First-principles data

Compound  Space group  Method  Result
GeIn4S4  #205  DFT-r2SCAN  depth of the self-trapped hole's level 0.42 eV; hole self-trapping energy 0.01 eV
BaO6SiTe  #149  DFT-r2SCAN  depth of the self-trapped hole's level 2.80 eV; hole self-trapping energy 1.027 eV
calcium tantalum oxide (Ca4Ta2O9)  #165  DFT-r2SCAN  depth of the self-trapped hole's level 2.32 eV; hole self-trapping energy 0.91 eV
Na2O4SiZn  #7  DFT-r2SCAN  depth of the self-trapped hole's level 1.75 eV; hole self-trapping energy 0.59 eV
Rb2S3Si  #12  DFT-r2SCAN  depth of the self-trapped hole's level 1.37 eV; hole self-trapping energy 0.46 eV
Ti(NO3)4  P21/c  r2SCAN+rVV10  depth of the self-trapped hole's level 2.98 eV; hole self-trapping energy 1.06 eV
O5PaSb  #15  DFT-r2SCAN  depth of the self-trapped hole's level 1.29 eV; hole self-trapping energy 0.37 eV
Ca5Al6O14  Cmc21  DFT-r2SCAN  depth of the self-trapped hole's level 2.80 eV; hole self-trapping energy 1.27 eV; depth of the level of a hole self-trapped on O 2.80 eV
calcium molybdenum oxide (Ca2MoO5)  #1  DFT-r2SCAN  depth of the self-trapped hole's level 1.90 eV; hole self-trapping energy 0.95 eV; depth of the level of a hole self-trapped on O 1.90 eV
strontium aluminum tantalum oxide (SrAlTaO5)  #15  DFT-r2SCAN  depth of the self-trapped hole's level 2.43 eV; hole self-trapping energy 0.88 eV
yttrium scandium oxide (Y3ScO6)  #148  DFT-r2SCAN  depth of the self-trapped hole's level 1.47 eV; hole self-trapping energy 0.48 eV
Mg4O9Sb2  #165  DFT-r2SCAN  depth of the self-trapped hole's level 1.94 eV; hole self-trapping energy 0.732 eV
tungsten molybdenum oxide (WMoO6)  #38  DFT-r2SCAN  depth of the self-trapped hole's level 1.04 eV; hole self-trapping energy 0.24 eV
X2-O5SiY2  #15  DFT-r2SCAN  depth of the self-trapped hole's level 2.52 eV; hole self-trapping energy 0.978 eV
Cs2S3Si  #12  DFT-r2SCAN  depth of the self-trapped hole's level 1.46 eV; hole self-trapping energy 0.52 eV
Ca3Al3N5  P-1  DFT-r2SCAN  depth of the self-trapped hole's level 0.76 eV; hole self-trapping energy 0.23 eV
TlBC4N4  I41/a  r2SCAN+rVV10  depth of the self-trapped hole's level 2.41 eV; hole self-trapping energy 1.108 eV
K2HfF6  C2/c  DFT-r2SCAN  depth of the self-trapped hole's level 4.44 eV; hole self-trapping energy 1.832 eV
O8P2SrTi  #15  DFT-r2SCAN  depth of the self-trapped hole's level 2.25 eV; hole self-trapping energy 0.94 eV
AsNbO5  #85  r2SCAN+rVV10  depth of the self-trapped hole's level 1.75 eV; hole self-trapping energy 0.565 eV
copper tantalum oxide (CuTaO3)  #12  DFT-r2SCAN  depth of the self-trapped hole's level 0.70 eV; hole self-trapping energy 0.33 eV
Ba2TiO4  P21/c  DFT-r2SCAN  depth of the self-trapped hole's level 2.04 eV; hole self-trapping energy 0.72 eV; depth of the level of a hole self-trapped on O 2.04 eV
BaCF2O3Zn  #176  DFT-r2SCAN  depth of the self-trapped hole's level 2.22 eV; hole self-trapping energy 1.042 eV
LiNbO3-type O3SnZn  -  DFT-r2SCAN  depth of the self-trapped hole's level 1.02 eV; hole self-trapping energy 0.369 eV